Calculated properties

We ran r²SCAN on TmNiSi2 (Cmcm, #63) and found that its density of states at the Fermi level is 0.32 per eV per atom.
We ran r2SCAN+rVV10 shifted to the HSE06 gap on MgCdTeSe (I212121) and found that its refractive index for 589 nm light polarised parallel to the a-axis is 2.60, its refractive index nb at 589 nm is 2.60 and its refractive index along the c axis at 589 nm is 2.59.
We ran r²SCAN on TiCu2Zn (P4/mmm, #123) and found that its net magnetization is 0.21 T and its spin polarization at EF is 22 %.
When Li4CoAlO6 (C2) is calculated with r2SCAN+U, the Co 3d orbital occupancy per atom is 6.7, the barycentre of the filled part of the Co 3d band referenced to the valence band edge Ev is -4.57 eV, the Al 3p orbital occupancy per atom is 0.6, the barycentre of the filled part of the Al 3p band referenced to the valence band edge Ev is -3.61 eV, the O 2p orbital occupancy per atom is 5.1 and the barycentre of the filled part of the O 2p band referenced to the valence band edge Ev is -2.20 eV.
We ran r2SCAN+U on Ba3FeSb2O9 (C2/m, #12) and found that its magnetic moment is 0.0 μB/atom.
When Sc4CoIn3 (P4/mmm) is calculated with r²SCAN, the free-carrier plasma frequency is 3.79 eV, the root-mean-square Fermi velocity is 5.48 ×10⁵ m/s, the ρ0λ product is 20.9 ×10⁻¹⁶ Ω m², the minimum unscreened plasma frequency is 2.58 eV, the maximum plasma frequency is 4.27 eV and the resistivity–mean free path product along the best axis is 16.4 ×10⁻¹⁶ Ω m².
When ZrPd6Al5 (Cmmm) is calculated with r²SCAN, the volume-normalized absorption cross section of a small nanosphere in water (400–700 nm) is 20 μm²/μm³ and the volume-normalized absorption cross section of a small nanosphere in water (700–1350 nm) is 6.0 μm²/μm³.
When C4H18B2P2 (P2_1/c, #14) is calculated with r2SCAN+rVV10, the C 2p orbital occupancy per atom is 3.6, the barycentre of the filled part of the C 2p band referenced to the valence band edge Ev is -3.87 eV, the H 1s orbital occupancy per atom is 0.8, the barycentre of the filled part of the H 1s band referenced to the valence band edge Ev is -3.70 eV, the B 2p orbital occupancy per atom is 2.8 and the barycentre of the filled part of the B 2p band referenced to the valence band edge Ev is -1.00 eV.